When a free-standing (011) film of 8 cation layers cut from polar orthorhombic (Pca21) ZrO2 (polar axis c, with 1 HF taken up on each face per 38 Å² cell) is calculated with r2SCAN+rVV10 (remark: not checked against measurements; it may have no barrier to the lower form; only metastable), the mean cation Bader charge in cation layer 1 (counted from the polarization's positive face) is 2.65 e, the mean cation Bader charge in cation layer 2 (counted from the polarization's positive face) is 2.68 e, the mean cation Bader charge in cation layer 3 (counted from the polarization's positive face) is 2.67 e, the mean cation Bader charge in cation layer 4 (counted from the polarization's positive face) is 2.68 e, the mean cation Bader charge in cation layer 5 (counted from the polarization's positive face) is 2.68 e and the mean cation Bader charge in cation layer 6 (counted from the polarization's positive face) is 2.68 e.